Simulation summary

With r2SCAN+U, we obtain for Rb₂CuPdF₆ in I4/mmm, tetragonal a distance between the nearest copper and fluorine atoms of 1.93 Å, a distance between the nearest palladium and fluorine atoms of 2.13 Å and a distance between the nearest rubidium and fluorine atoms of 2.91 Å. With r²SCAN, we obtain for YInSn₂ in I4/mmm, tetragonal a nearest-neighbour spacing d(Sn–Sn) of 3.22 Å and a distance between the nearest yttrium and indium atoms of 3.22 Å. Calculations on MnCo₄Al₅ in P4/mmm, tetragonal with r²SCAN yield a distance between the nearest cobalt and aluminum atoms of 2.43 Å and a distance between the nearest manganese and aluminum atoms of 2.60 Å. With r2SCAN+rVV10, we obtain for Rb₇O₂Cl₃ in I4/mmm, tetragonal a distance between the nearest rubidium and oxygen atoms of 2.59 Å and a distance between the nearest rubidium and chlorine atoms of 3.32 Å. With r²SCAN, we obtain for Y₁₁Fe₄Ga₉ in Cmmm, orthorhombic a distance between the nearest iron and gallium atoms of 2.79 Å, a distance between the nearest yttrium and iron atoms of 2.79 Å and a distance between the nearest yttrium and gallium atoms of 3.03 Å. Calculations on Ba₂CuTaS₅ in Cmc2₁, orthorhombic with r²SCAN yield a distance between the nearest copper and sulfur atoms of 2.27 Å, a distance between the nearest tantalum and sulfur atoms of 2.37 Å and a distance between the nearest barium and sulfur atoms of 3.02 Å. Calculations on Y12Co6Al in Im-3 with r²SCAN yield a nearest-neighbour spacing d(Co–Co) of 2.17 Å, a distance between the nearest yttrium and cobalt atoms of 2.73 Å and a distance between the nearest yttrium and aluminum atoms of 3.46 Å. Calculations on HgCdS₂ in Pnma, orthorhombic with r2SCAN+rVV10 yield a distance between the nearest mercury and sulfur atoms of 2.47 Å and a distance between the nearest cadmium and sulfur atoms of 2.56 Å. Calculations on MnCo3Al2 in P4/mmm with r²SCAN yield a distance between the nearest cobalt and aluminum atoms of 2.44 Å and a distance between the nearest manganese and cobalt atoms of 2.47 Å. Calculations on Cs₂CeNdS₄ in P3̄m1, trigonal with r2SCAN+rVV10 yield a distance between the nearest neodymium and sulfur atoms of 2.87 Å, a distance between the nearest cerium and sulfur atoms of 2.88 Å and a distance between the nearest cesium and sulfur atoms of 3.49 Å. Calculations on NiPt in Pmmm, orthorhombic with r²SCAN yield a nearest-neighbour spacing d(Ni–Ni) of 2.51 Å, a nearest-neighbour spacing d(Pt–Pt) of 2.57 Å and a distance between the nearest nickel and platinum atoms of 2.64 Å. Calculations on Fe10O11F9 in P1 with r2SCAN+U yield a distance between the nearest iron and oxygen atoms of 1.85 Å and a distance between the nearest iron and fluorine atoms of 2.02 Å. Calculations on Ca₄Pd₂PtAg in R3̄m, rhombohedral with r²SCAN yield a distance between the nearest calcium and platinum atoms of 2.96 Å, a distance between the nearest calcium and palladium atoms of 3.00 Å and a distance between the nearest calcium and silver atoms of 3.10 Å. With r²SCAN, we obtain for Mg₁₆Al₁₂Ge in Cm, monoclinic a nearest-neighbour spacing d(Al–Al) of 2.66 Å, a distance between the nearest aluminum and germanium atoms of 2.72 Å, a distance between the nearest magnesium and aluminum atoms of 2.84 Å and a nearest-neighbour spacing d(Mg–Mg) of 3.02 Å. Calculations on C₁₀H₈N₆O₇ in P1̄, triclinic with r2SCAN+rVV10 yield a distance between the nearest hydrogen and nitrogen atoms of 1.02 Å, a distance between the nearest carbon and hydrogen atoms of 1.08 Å, a distance between the nearest oxygen and nitrogen atoms of 1.22 Å, a distance between the nearest carbon and oxygen atoms of 1.25 Å, a distance between the nearest carbon and nitrogen atoms of 1.32 Å and a nearest-neighbour spacing d(C–C) of 1.36 Å. Calculations on RbGeH₂ in C2, monoclinic with r2SCAN+rVV10 yield a distance between the nearest germanium and hydrogen atoms of 1.60 Å and a distance between the nearest rubidium and hydrogen atoms of 2.86 Å. Calculations on LaZrN₂ in R3̄m, rhombohedral with r²SCAN yield a distance between the nearest zirconium and nitrogen atoms of 2.30 Å and a distance between the nearest lanthanum and nitrogen atoms of 2.62 Å. Calculations on Ba₆Sb₂N in Cmce, orthorhombic with r2SCAN+rVV10 yield a distance between the nearest barium and nitrogen atoms of 2.67 Å and a distance between the nearest barium and antimony atoms of 3.58 Å. With r2SCAN+rVV10, we obtain for K₃TiBr₇ in Cm, monoclinic a distance between the nearest titanium and bromine atoms of 2.51 Å and a distance between the nearest potassium and bromine atoms of 3.02 Å. With r²SCAN, we obtain for CaBeCl₄ in I4₁/amd, tetragonal a distance between the nearest beryllium and chlorine atoms of 2.02 Å and a distance between the nearest calcium and chlorine atoms of 2.85 Å. Calculations on CaLaFeO₄ in C222₁, orthorhombic with r2SCAN+U yield a distance between the nearest iron and oxygen atoms of 1.94 Å, a distance between the nearest calcium and oxygen atoms of 2.29 Å and a distance between the nearest lanthanum and oxygen atoms of 2.33 Å. Calculations on C₁₆H₁₂N₂O in P1, triclinic with r2SCAN+rVV10 yield a distance between the nearest carbon and hydrogen atoms of 1.08 Å, a distance between the nearest carbon and nitrogen atoms of 1.16 Å, a distance between the nearest carbon and oxygen atoms of 1.35 Å and a nearest-neighbour spacing d(C–C) of 1.38 Å. With r²SCAN, we obtain for Ca₆Ge₂O in Fm3̄m, cubic a distance between the nearest calcium and oxygen atoms of 2.35 Å and a distance between the nearest calcium and germanium atoms of 3.38 Å. With r²SCAN, we obtain for CaRuPtGe₂ in I4̄m2, tetragonal a distance between the nearest platinum and germanium atoms of 2.46 Å, a distance between the nearest ruthenium and germanium atoms of 2.46 Å and a distance between the nearest calcium and germanium atoms of 3.22 Å. Calculations on La2PH2I in P-3m1 with r²SCAN yield a distance between the nearest lanthanum and hydrogen atoms of 2.42 Å, a distance between the nearest lanthanum and phosphorus atoms of 2.99 Å and a distance between the nearest hydrogen and iodine atoms of 3.30 Å. Calculations on C3H11N11O3 in P-1 with r2SCAN+rVV10 yield a distance between the nearest hydrogen and nitrogen atoms of 1.01 Å, a distance between the nearest carbon and hydrogen atoms of 1.09 Å, a distance between the nearest oxygen and nitrogen atoms of 1.25 Å, a nearest-neighbour spacing d(N–N) of 1.29 Å and a distance between the nearest carbon and nitrogen atoms of 1.32 Å. Calculations on Sc₄In₅ in I4/mmm, tetragonal with r²SCAN yield a nearest-neighbour spacing d(In–In) of 3.08 Å and a distance between the nearest scandium and indium atoms of 3.10 Å. Calculations on UMnAsN in P4/nmm with r²SCAN yield a distance between the nearest uranium and nitrogen atoms of 2.27 Å and a distance between the nearest manganese and arsenic atoms of 2.51 Å. With r²SCAN, we obtain for BaGdO2 in R-3m a distance between the nearest gadolinium and oxygen atoms of 2.38 Å and a distance between the nearest barium and oxygen atoms of 2.84 Å. With r²SCAN, we obtain for Ca₃Al₄Si₆ in P3̄m1, trigonal a nearest-neighbour spacing d(Si–Si) of 2.46 Å, a distance between the nearest aluminum and silicon atoms of 2.48 Å and a distance between the nearest calcium and silicon atoms of 3.02 Å. With r²SCAN, we obtain for YZrGe in I4/mmm, tetragonal a distance between the nearest zirconium and germanium atoms of 2.93 Å and a distance between the nearest yttrium and germanium atoms of 3.04 Å. Calculations on C₁₃H₁₃N₄O₇P in P1̄, triclinic with r2SCAN+rVV10 yield a distance between the nearest phosphorus and oxygen atoms of 1.47 Å.